First-principles data

With LAK with a full core hole on r2SCAN geometries, we obtain for an O atom (neighbours Ga at 1.90 Å (which has 4 O), Ga at 1.90 Å (4 O), Ga at 1.95 Å (4 O); 2.37 Å from the defect) at an O vacancy (charge +2; the missing O was bonded to 2 Ga and 2 Zn; nearest metals Ga at 2.2 Å, Zn at 2.4 Å, Ga at 2.4 Å, Zn at 2.7 Å and Zn at 2.8 Å) in a-Ga-Zn-O (cation ratio Ga:Zn = 2:1) (remark: such values missed their lab check; a learned potential made the glass) a shift of the onset of the O K-edge absorption (relative to the same atom without the defect) of -0.03 eV and a shift of the centroid of the O K-edge absorption (relative to the same atom without the defect) of -0.01 eV. Calculations on an O atom (of a hydroxyl; neighbours Ga at 2.11 Å (which has 6 O), In at 2.27 Å (6 O), In at 2.57 Å (6 O); H at 0.974 Å; 0.97 Å from the defect) at interstitial H (charge +1; as a hydroxyl; nearest metals Ga at 2.4 Å, In at 2.6 Å, In at 2.7 Å, In at 2.8 Å and In at 3.1 Å) in a-In-Ga-O (cation ratio In:Ga = 3:1) with LAK with a full core hole on r2SCAN geometries (remark: such values missed their lab check; a learned potential made the glass) yield a shift of the onset of the O K-edge absorption (relative to the same atom without the defect) of 1.81 eV and a shift of the centroid of the O K-edge absorption (relative to the same atom without the defect) of 0.79 eV. Calculations on an O atom (neighbours Ga at 1.89 Å (which has 4 O), Zn at 1.92 Å (3 O), Zn at 2.06 Å (4 O), Zn at 2.29 Å (4 O); 2.72 Å from the defect) at an O vacancy (charge +2; the missing O was bonded to 1 Ga and 3 Zn; nearest metals Zn at 2.0 Å, Zn at 2.4 Å, Zn at 2.6 Å, Ga at 2.6 Å and Zn at 3.0 Å) in a-Ga-Zn-O (cation ratio Ga:Zn = 1:5) with r2SCAN with a full core hole (remark: such values missed their lab check; a learned potential made the glass) yield a shift of the onset of the O K-edge absorption (relative to the same atom without the defect) of -0.31 eV and a shift of the centroid of the O K-edge absorption (relative to the same atom without the defect) of -0.16 eV. With r2SCAN with half a core hole, we obtain for an O atom (neighbours Ga at 1.85 Å (which has 4 O), In at 2.11 Å (5 O), In at 2.13 Å (5 O); 2.42 Å from the defect) at an O vacancy (charge +2; the missing O was bonded to 1 In, 1 Ga and 2 Zn; nearest metals Ga at 2.2 Å, In at 2.4 Å, Zn at 2.7 Å, Zn at 2.9 Å and Ga at 3.3 Å) in melt-quenched amorphous InGaZnO$_4$ (quench rate 270 K/ps) (remark: such values missed their lab check; a learned potential made the glass) a shift of the onset of the O K-edge absorption (relative to the same atom without the defect) of 0.38 eV and a shift of the centroid of the O K-edge absorption (relative to the same atom without the defect) of -0.59 eV. Calculations on the O atom (of those within 4 Å) whose 1s level changes most at an O vacancy (charge 0) in a-In–Ga–Zn–O with cation ratio In:Ga:Zn = 1:1:4 with r2SCAN with half a core hole (remark: such values missed their lab check; a learned potential made the glass; some sites may ionize in a larger cell; some sites include a lasting rearrangement of the glass) yield a shift of the onset of the O K-edge absorption (relative to the same atom without the defect, highest of 25 sites) of 0.82 eV, a scatter (1σ) of the shift of the onset of the O K-edge absorption (over 25 sites) of 0.39 eV, a shift of the onset of the O K-edge absorption (relative to the same atom without the defect, mean over the 5 sites where it's bonded to 1 Ga and 3 Zn) of -0.24 eV, a shift of the onset of the O K-edge absorption (relative to the same atom without the defect, mean over the 3 sites where it's bonded to 2 In and 2 Zn) of -0.15 eV, a shift of the onset of the O K-edge absorption (relative to the same atom without the defect, mean over the 3 sites where it's bonded to 1 In, 1 Ga and 2 Zn) of -0.22 eV and a shift of the onset of the O K-edge absorption (relative to the same atom without the defect, mean over the 5 sites where it's bonded to 4 Zn) of -0.40 eV. Calculations on an O atom (neighbours Zn at 1.97 Å (which has 4 O), Zn at 1.99 Å (4 O), Ga at 2.06 Å (5 O), Zn at 2.11 Å (5 O); 2.62 Å from the defect) at an O vacancy (charge +2; the missing O was bonded to 4 Zn; nearest metals Zn at 2.2 Å, Zn at 2.6 Å, Zn at 3.0 Å, Ga at 3.1 Å and Zn at 3.2 Å) in a-Ga-Zn-O (cation ratio Ga:Zn = 1:2) with r2SCAN with a full core hole (remark: such values missed their lab check; a learned potential made the glass) yield a shift of the onset of the O K-edge absorption (relative to the same atom without the defect) of -0.34 eV and a shift of the centroid of the O K-edge absorption (relative to the same atom without the defect) of -0.25 eV. Calculations on the O atom (of those within 4 Å) whose 1s level changes most at an O vacancy (charge +2) in amorphous In-Zn oxide (In:Zn = 1:2) with LAK with a full core hole on r2SCAN geometries (remark: such values missed their lab check; a learned potential made the glass; some sites aren't minima in HSE06; some sites include a lasting rearrangement of the glass) yield a shift of the onset of the O K-edge absorption (relative to the same atom without the defect, highest of 31 sites) of 0.34 eV, a scatter (1σ) of the shift of the onset of the O K-edge absorption (over 31 sites) of 0.37 eV, a shift of the onset of the O K-edge absorption (relative to the same atom without the defect, mean over the 3 sites where it's bonded to 2 In and 1 Zn) of -0.34 eV, a shift of the onset of the O K-edge absorption (relative to the same atom without the defect, mean over the 8 sites where it's bonded to 2 In and 2 Zn) of -0.15 eV, a shift of the onset of the O K-edge absorption (relative to the same atom without the defect, mean over the 10 sites where it's bonded to 1 In and 3 Zn) of -0.11 eV and a shift of the onset of the O K-edge absorption (relative to the same atom without the defect, mean over the 5 sites where it's bonded to 4 Zn) of -0.42 eV. Calculations on an O atom (of a hydroxyl; neighbours In at 2.11 Å (which has 5 O), In at 2.12 Å (6 O); H at 0.973 Å; 0.97 Å from the defect) at interstitial H (charge +1; as a hydroxyl; nearest metals In at 2.7 Å, In at 2.7 Å, In at 2.8 Å, Ga at 3.0 Å and Ga at 3.4 Å) in a-In-Ga-O (cation ratio In:Ga = 1:1) with r2SCAN with half a core hole (remark: such values missed their lab check; a learned potential made the glass) yield a shift of the onset of the O K-edge absorption (relative to the same atom without the defect) of 2.41 eV and a shift of the centroid of the O K-edge absorption (relative to the same atom without the defect) of 1.46 eV. Calculations on an O atom (of a hydroxyl; neighbours Ga at 1.92 Å (which has 4 O), Ga at 1.95 Å (5 O); H at 0.993 Å; 0.99 Å from the defect) at interstitial H (charge +1; as a hydroxyl; nearest metals Ga at 2.3 Å, Ga at 2.4 Å, Ga at 2.7 Å, Ga at 2.9 Å and Ga at 3.0 Å) in amorphous Ga-Zn oxide (Ga:Zn = 5:1) with r2SCAN with a full core hole (remark: such values missed their lab check; a learned potential made the glass) yield a shift of the onset of the O K-edge absorption (relative to the same atom without the defect) of 1.70 eV and a shift of the centroid of the O K-edge absorption (relative to the same atom without the defect) of 1.01 eV. Calculations on an O atom (neighbours Ga at 1.91 Å (which has 5 O), In at 2.06 Å (6 O), In at 2.18 Å (6 O), In at 2.32 Å (6 O); 2.36 Å from the defect) at an O vacancy (charge +2; the missing O was bonded to 3 In and 1 Zn; nearest metals In at 2.3 Å, In at 2.3 Å, Zn at 2.5 Å, In at 2.5 Å and Ga at 3.4 Å) in a-In–Ga–Zn–O with cation ratio In:Ga:Zn = 3:2:1 with r2SCAN with a full core hole (remark: such values missed their lab check; a learned potential made the glass; includes a lasting rearrangement of the glass) yield a shift of the onset of the O K-edge absorption (relative to the same atom without the defect) of -0.01 eV and a shift of the centroid of the O K-edge absorption (relative to the same atom without the defect) of -0.17 eV. With LAK with a full core hole on r2SCAN geometries, we obtain for an O atom (neighbours Ga at 1.90 Å (which has 4 O), Zn at 2.10 Å (4 O), In at 2.22 Å (5 O), In at 2.26 Å (6 O); 2.76 Å from the defect) at an O vacancy (charge +2; the missing O was bonded to 2 In, 1 Ga and 1 Zn; nearest metals Zn at 2.2 Å, In at 2.3 Å, In at 2.3 Å, Ga at 2.9 Å and Ga at 3.2 Å) in amorphous In-Ga-Zn oxide (In:Ga:Zn = 1:3:2) (remark: such values missed their lab check; a learned potential made the glass) a shift of the onset of the O K-edge absorption (relative to the same atom without the defect) of -0.67 eV and a shift of the centroid of the O K-edge absorption (relative to the same atom without the defect) of -0.15 eV.